## LiZnCoF6 in P4_2nm
r2SCAN results
magnetic moment per atom: 0.45 μ_B/atom